Simulation summary

compound; symmetry; case; method; remark; overall reaction energy per atom removed [eV]
β-phase ZrF₄(100); -; reaction Zr* + 4 F* + 2 CO(g) → Zr vacancy + ZrF4(CO)2(g) at a top Zr atom (originally bonded to 6 F), 1.54 nm² surface cell; RPBE//r2SCAN+rVV10; not checked against measurements; 0.51
(010)-oriented YF₃ surface; -; reaction Y* + 3 F* + 3 H2(g) → Y vacancy + YH3(g) + 3 HF(g) at a top Y atom (originally bonded to 8 F), 1.66 nm² surface cell; ωB97M-V//r2SCAN+rVV10; r2SCAN+rVV10 missed its lab check on which materials etch; 13.77
LaCl3(10-10); -; reaction La* + 3 Cl* + CO(g) → La vacancy + LaCl3(CO)(g) at a top La atom (originally bonded to 8 Cl), 1.96 nm² cell; r2SCAN+rVV10; not checked against measurements; 4.41
α-AlF₃(011̄2), 5c site; -; reaction Al* + 3 F* + 2 CH3CN(g) → Al vacancy + AlF3(CH3CN)2(g) at a top Al atom (originally bonded to 5 F), 1.92 nm² surface cell; RPBE//r2SCAN+rVV10; not checked against measurements; 1.92
(101̄4)-oriented MgCl₂ surface; -; reaction Mg* + 2 Cl* + 2 pyridine(g) → Mg vacancy + MgCl2(py)2(g) (py = pyridine) at a top Mg atom (originally bonded to 5 Cl), 1.56 nm² surface cell; HSE06-D3(BJ)//r2SCAN+rVV10; not checked against measurements; 0.77
bulk crystalline InF₃; R-3c; etch reaction InF3(s) + 2 CH4(g) → InF(CH3)2(g) + 2 HF(g); r2SCAN+rVV10; -; 5.03
bulk crystalline LiF; Fm-3m; etch reaction LiF(s) + NH3(g) → LiF(NH3)(g); RPBE//r2SCAN+rVV10; only r2SCAN+rVV10 has a lab check's verdict; 1.50
(0001)-oriented LaF₃ surface; -; reaction La* + 3 F* + 3 Zn(C2H5)2(g) → La vacancy + La(C2H5)3(g) + 3 ZnF(C2H5)(g) at a top La atom (originally bonded to 9 F), 1.33 nm² surface cell; RPBE//r2SCAN+rVV10; r2SCAN+rVV10 missed its lab check on which materials etch; 7.67
bulk crystalline SrF₂; Fm-3m; etch reaction SrF2(s) + 2 CH4(g) → Sr(CH3)2(g) + 2 HF(g); ωB97M-V//r2SCAN+rVV10; only r2SCAN+rVV10 has a lab check's verdict; 10.14
HfF4(100) with one added HfF4 unit; -; reaction Hf* + 4 F* + HI(g) → HfF3I(g) + HF(g) at the added Hf atom (originally bonded to 6 F), 1.52 nm² cell; HSE06-D3(BJ)//r2SCAN+rVV10; r2SCAN+rVV10 missed its lab check on which materials etch; 1.91
bulk CoCl2; R-3m; etch reaction CoCl2(s) + 2 CO(g) → CoCl2(CO)2(g); r2SCAN+rVV10; another spin state is close in energy; 0.34
bulk crystalline Al₂O₃; R-3c; etch reaction 1/2 Al2O3(s) + 3 HCl(g) + 2 CO(g) → AlCl3(CO)2(g) + 1.5 H2O(g); ωB97M-V//r2SCAN+rVV10; "only r2SCAN+rVV10 has a lab check's verdict; the last uptake includes an O atom's return to its site"; 0.90
β-ZrF4(-111); -; reaction Zr* + 4 F* + 2 pyridine(g) → Zr vacancy + ZrF4(py)2(g) (py = pyridine) at a top Zr atom (originally bonded to 6 F), 1.80 nm² cell; ωB97M-V//r2SCAN+rVV10; not checked against measurements; 0.58
clean MgO(100) surface; -; reaction Mg* + 2 Htfac(g) → Mg vacancy holding 2 H + Mg(tfac)2(g) (tfac = trifluoroacetylacetonate) at a top Mg atom (originally bonded to 5 O), 1.41 nm² surface cell; ωB97M-V//r2SCAN+rVV10; r2SCAN+rVV10 missed its lab check on which materials etch; -0.25
ScF₃(100) slab at its fivefold-coordinated site; -; reaction Sc* + 3 F* + 2 Si(CH3)3(OCH3)(g) → Sc vacancy + ScF(OCH3)2(g) + 2 SiF(CH3)3(g) at a top Sc atom (originally bonded to 5 F), 1.62 nm² surface cell; ωB97M-V//r2SCAN+rVV10; "r2SCAN+rVV10 missed its lab check on which materials etch; the vacancy's form may be peculiar to r2SCAN+rVV10"; 5.44
fluorinated m-HfO₂(1̄11) with 18.3 F/nm²; -; reaction Hf* + 4 F* + 2 NH3(g) → Hf vacancy + HfF2(NH2)2(g) + 2 HF(g) at a top Hf atom (originally bonded to already come out onto the surface, 6.3 Å from its site, and has 6 F), rebuilt surface, 1.31 nm² simulation cell; rev-vdW-DF2//r2SCAN+rVV10; "r2SCAN+rVV10 missed its lab check on which materials etch; the surface has many rebuilt forms, and lower ones may exist; the surface is metastable, as it has a lower form"; 4.57